HZO (HfZrO4) (Pc), diffusion of interstitial Pd, an ordered alloy, path: the lowest for long-range travel along one line, charge 0 by HSE (remark: a rival form or path lies close; not checked against measurements) -> migration volume (positive if pressure raises the barrier) 4.0 Å³, slope of the migration barrier with tensile biaxial strain in the (001) plane -167 meV/%, slope of the migration barrier with tensile strain under uniaxial stress along [100] -74 meV/%
β-gallium(III) oxide (C2/m), diffusion of interstitial N, path: the lowest for long-range travel along one line, charge +3 by r²SCAN (remark: a rival form or path lies close; not checked against measurements) -> migration volume (positive if pressure raises the barrier) -0.1 Å³, slope of the migration barrier with tensile biaxial strain in the (001) plane -48 meV/%, slope of the migration barrier with tensile strain under uniaxial stress along [100] 19 meV/%
3C-silicon carbide (F-43m), diffusion of interstitial Pd, path: the lowest for long-range travel, charge 0 by HSE (remark: a rival form or path lies close; not checked against measurements) -> migration volume (positive if pressure raises the barrier) 2.9 Å³, slope of the migration barrier with tensile biaxial strain in the (001) plane (minimum over orientations) -82 meV/%, slope of the migration barrier with tensile biaxial strain in the (001) plane (maximum over orientations) -43 meV/%, slope of the migration barrier with tensile strain under uniaxial stress along [110] (minimum over orientations) -171 meV/%, slope of the migration barrier with tensile strain under uniaxial stress along [110] (maximum over orientations) 84 meV/%
monoclinic hafnia, O-vacancy-assisted migration of O-site N, path: the lowest for long-range travel along one line, charge +1 by r²SCAN (remark: a rival form or path lies close; not checked against measurements) -> migration volume (positive if pressure raises the barrier) -3.3 Å³, slope of the migration barrier with tensile biaxial strain in the (001) plane 27 meV/%, slope of the migration barrier with tensile strain under uniaxial stress along [100] 17 meV/%
diamond (carbon), diffusion of interstitial Ag, path: the lowest for long-range travel, charge 0 by HSE (remark: a change of spin could lower the barrier; a rival form or path lies close; the same calculation in r2SCAN missed its lab check) -> migration volume (positive if pressure raises the barrier) 0.4 Å³, slope of the migration barrier with tensile biaxial strain in the (001) plane (minimum over orientations) -109 meV/%, slope of the migration barrier with tensile biaxial strain in the (001) plane (maximum over orientations) 160 meV/%, slope of the migration barrier with tensile strain under uniaxial stress along [110] (minimum over orientations) -133 meV/%, slope of the migration barrier with tensile strain under uniaxial stress along [110] (maximum over orientations) 291 meV/%
fcc copper, Cu-vacancy-assisted migration of Cu-site In, path: the lowest for long-range travel by r²SCAN (remark: the same calculation in PBEsol missed its lab check) -> migration volume (positive if pressure raises the barrier) 1.9 Å³, slope of the migration barrier with tensile biaxial strain in the (111) plane (minimum over orientations) -32 meV/%, slope of the migration barrier with tensile biaxial strain in the (111) plane (maximum over orientations) -17 meV/%, slope of the migration barrier with tensile strain under uniaxial stress along [100] (minimum over orientations) -61 meV/%, slope of the migration barrier with tensile strain under uniaxial stress along [100] (maximum over orientations) 35 meV/%
zincblende gallium(III) arsenide (F-43m), Ga-vacancy-assisted migration of Ga-site Al, path: the lowest for long-range travel, charge -3 by r²SCAN (remark: a rival form or path lies close; this method missed its lab check) -> migration volume (positive if pressure raises the barrier) 1.2 Å³, slope of the migration barrier with tensile biaxial strain in the (001) plane (minimum over orientations) -50 meV/%, slope of the migration barrier with tensile biaxial strain in the (001) plane (maximum over orientations) 81 meV/%, slope of the migration barrier with tensile strain under uniaxial stress along [110] (minimum over orientations) -27 meV/%, slope of the migration barrier with tensile strain under uniaxial stress along [110] (maximum over orientations) 55 meV/%
β-silicon nitride, diffusion of interstitial Be, path: the lowest for long-range travel along one line, charge +2 by GGA-PBEsol (remark: a rival form or path lies close; not checked against measurements) -> migration volume (positive if pressure raises the barrier) -3.6 Å³, slope of the migration barrier with tensile biaxial strain in the (001) plane 55 meV/%, slope of the migration barrier with tensile strain under uniaxial stress along [100] (minimum over orientations) -27 meV/%, slope of the migration barrier with tensile strain under uniaxial stress along [100] (maximum over orientations) 76 meV/%
body-centered cubic molybdenum, Mo-vacancy-assisted migration of Mo-site W, path: the lowest for long-range travel by RPBE (remark: a rival form or path lies close; the same calculation in PBEsol missed its lab check) -> migration volume (positive if pressure raises the barrier) 0.1 Å³, slope of the migration barrier with tensile biaxial strain in the (110) plane (minimum over orientations) -41 meV/%, slope of the migration barrier with tensile biaxial strain in the (110) plane (maximum over orientations) 36 meV/%, slope of the migration barrier with tensile strain under uniaxial stress along [100] -1 meV/%
face-centered cubic rhodium metal, diffusion of interstitial He, path: the lowest for long-range travel by RPBE (remark: the same calculation in PBEsol missed its lab check) -> migration volume (positive if pressure raises the barrier) 1.0 Å³, slope of the migration barrier with tensile biaxial strain in the (111) plane (minimum over orientations) -76 meV/%, slope of the migration barrier with tensile biaxial strain in the (111) plane (maximum over orientations) 30 meV/%, slope of the migration barrier with tensile strain under uniaxial stress along [100] (minimum over orientations) -11 meV/%, slope of the migration barrier with tensile strain under uniaxial stress along [100] (maximum over orientations) 3 meV/%
C54 titanium disilicide (Fddd), Ti-vacancy-assisted migration of Ti-site Pd, path: the lowest for long-range travel by GGA-PBEsol (remark: a rival form or path lies close; not checked against measurements) -> migration volume (positive if pressure raises the barrier) 8.4 Å³, slope of the migration barrier with tensile biaxial strain in the (001) plane -126 meV/%, slope of the migration barrier with tensile strain under uniaxial stress along [100] -70 meV/%
diamond cubic silicon (Fd-3m), diffusion of interstitial O, path: the lowest for long-range travel, charge 0 by r²SCAN (remark: a doubtful electronic state; a loosely converged saddle; this method missed its lab check) -> migration volume (positive if pressure raises the barrier) -6.9 Å³, slope of the migration barrier with tensile biaxial strain in the (001) plane (minimum over orientations) 26 meV/%, slope of the migration barrier with tensile biaxial strain in the (001) plane (maximum over orientations) 106 meV/%, slope of the migration barrier with tensile strain under uniaxial stress along [110] (minimum over orientations) 12 meV/%, slope of the migration barrier with tensile strain under uniaxial stress along [110] (maximum over orientations) 70 meV/%